| compound | space group | system | theory | remark | result |
|---|---|---|---|---|---|
| AuCaPd₄Sn₂ | R3̄m | - | r2SCAN | - | tin 5p occupation number per atom 2.9; Sn 5p-band center vs. E_F (occupied states) -3.43 eV |
| Ir₄Nb₃W | Pmmm | - | r2SCAN | - | imaginary dielectric function ε_2 (interband only) at 0.5 eV 56; imaginary dielectric function ε_2 (interband only) at 0.75 eV 37; imaginary dielectric function ε_2 (interband only) at 1 eV 22; imaginary dielectric function ε_2 (interband only) at 1.25 eV 14; imaginary dielectric function ε_2 (interband only) at 1.5 eV 15; imaginary dielectric function ε_2 (interband only) at 2 eV 24 |
| IrMnNi₂ | P4/mmm | - | r2SCAN | - | V/N 12.1 Å³/atom |
| GdP₂Y | R3̄m | - | r2SCAN | - | μ_0M_s 0.87 T; electron spin polarisation at ε_F 48 % |
| CaPPt₃ | I4mm | - | r2SCAN | - | ρλ figure of merit along the worst transport axis 17.0 ×10⁻¹⁶ Ω m² |
| EuHfF7 | P21 | 151Eu Mössbauer spectrum | r2SCAN | - | δ_IS (Eu, rel. to EuF₃) 1.9 mm/s |
| MgZnZr₆ | Pm3̄ | - | r2SCAN | - | absorption cross section per particle volume (C_abs/V) for a small sphere immersed in water, 400 to 700 nm 15 μm²/μm³; absorption cross section per particle volume (C_abs/V) for a small sphere immersed in water, 700 to 1350 nm 3.6 μm²/μm³ |
| CrZn₈ | I4/mmm | - | r2SCAN | - | unscreened plasma frequency 6.90 eV; r.m.s. Fermi speed 10.2 ×10⁵ m/s; bulk resistivity × electron mean free path 11.2 ×10⁻¹⁶ Ω m²; smallest principal plasma frequency 6.49 eV; maximum plasma energy ħω_p 7.66 eV; resistivity scaling figure of merit ρλ for the best axis 9.44 ×10⁻¹⁶ Ω m² |
| CoCuF₆K₂ | P4/mmm | - | r²SCAN+U | - | fluorine 2p occupation number per atom 5.7; F 2p-band center vs. E_F (occupied states) -4.96 eV |
| AlBr₄Hg₂K | P1 | - | r²SCAN+rVV10 | - | normalized first moment of the occupied Br 4p projected density of states about the VBM -3.34 eV |
| GaIn₂La₅ | Pbam | - | r2SCAN | - | width of the energy range where the principal components of Re ε differ in sign 0.00 eV; avg. Im ε_inter for λ from 800 to 2500 nm 42 |
| FeB-type NiY | - | - | r2SCAN | - | elastic modulus c44 33.9 GPa; elastic modulus c55 27.3 GPa; elastic modulus c66 21.1 GPa |
| C₇H₁₄O₆P₂ | C2/c | - | r²SCAN+rVV10 | - | oxygen 2p occupation number per atom 4.8; normalized first moment of the occupied O 2p projected density of states about the VBM -2.71 eV |
| IrRu₃ | Pmmn | - | r2SCAN | - | color coordinate L* 87; CIE a* -2; CIELAB b* (+ yellow, − blue) -3; chroma (C*_ab) 4 |
| Cu₃SeTe₃Ti | R3m | - | r²SCAN+rVV10 | - | modulus of rigidity 12.4 GPa; tensile modulus 33.3 GPa; Poisson's ratio 0.34; calculated density 5.99 g cm⁻³; incompressibility K 34.8 GPa; A_U 1.2 |
| Rb3Ho2TmO6 | C2/m | - | r2SCAN | 4f levels left out | computed electronic band gap 4.13 eV |
| C₁₁H₁₉Cl₂FeN₂PS | P1̄ | - | r²SCAN+rVV10 | - | magnetization M 0.11 μ_B/atom |
| InPd₂RhSn₂Y₃ | Amm2 | - | r2SCAN | - | elastic modulus c44 45.8 GPa; elastic modulus c55 53.9 GPa; elastic modulus c66 54.8 GPa |
| N₂SiTi₃ | P6₃/mmc | - | r2SCAN | - | ρλ figure of merit along the worst transport axis 21.3 ×10⁻¹⁶ Ω m² |
| La4GeS3 | R-3m | - | r²SCAN+rVV10 | - | avg. Im ε_inter for λ from 800 to 2500 nm 18 |
| Li₂PuS₄Tl₂ | C2/m | - | HSE06 | - | computed direct gap E_g^dir 1.83 eV |
| F₆MnPu | Fm3̄m | - | r²SCAN+U | - | formation enthalpy -3.49 eV atom⁻¹ |
| Ba₂NNi₂Sb₂ | C2/m | - | r2SCAN | - | ρλ figure of merit along the worst transport axis 88.1 ×10⁻¹⁶ Ω m²; current spin polarisation P 20 % |
| Ag₃F₇Ni₂ | I4/mmm | - | r²SCAN+U | - | E_hull 32 meV/atom; calculated density 6.14 g cm⁻³ |
| Ti5Rh | P4/mmm | - | r2SCAN | metallic, and in good metals electrons carry most of the heat | electronic thermal conductivity from the Wiedemann–Franz law at 300 K 12 W/mK; B/G 2.28; longitudinal acoustic velocity 5.97 km s⁻¹; sound velocity v_T (shear mode) 3.14 km s⁻¹; Debye velocity 3.51 km s⁻¹; Debye characteristic temperature 411 K; minimum phonon thermal conductivity 1.1 W/mK |
| CaIrO₆Sr₃ | R3̄c | - | r2SCAN | - | B/G 1.94; longitudinal acoustic velocity 5.53 km s⁻¹; sound velocity v_T (shear mode) 3.06 km s⁻¹; Debye velocity 3.41 km s⁻¹; Debye characteristic temperature 418 K; minimum phonon thermal conductivity 1.1 W/mK |
| In₅PdS₈ | F4̄3m | - | HSE06 | - | computed electronic band gap 0.00 eV |
| Rb3NaBe2F8 | P-3m1 | - | r2SCAN | - | modulus of rigidity 20.3 GPa; tensile modulus 51.4 GPa; Poisson's ratio 0.27; calculated density 3.53 g cm⁻³; incompressibility K 37.2 GPa; A_U 0.64 |
| BrErH₂O₂ | P2₁/m | - | r²SCAN+rVV10 shifted to the HSE06 gap | - | n_∞ 1.89; clamped-ion dielectric permittivity ε(∞) 3.56; refractive index at 589 nm 1.92; long-wavelength refractive-index anisotropy 0.093; birefringence (λ = 589 nm) 0.098; Abbe number (ν_d) 43 |
| Pd₂Ti | I4/mmm | - | r2SCAN | - | Fermi-level density of states 0.65 per eV per atom |
| CrPt₈ | I4/mmm | - | r2SCAN | - | V/N 15.1 Å³/atom |
| NiScZr | Pnma | - | r2SCAN | - | modulus of rigidity 36.6 GPa; tensile modulus 97.8 GPa; Poisson's ratio 0.34; calculated density 5.73 g cm⁻³; incompressibility K 99.7 GPa; A_U 0.42 |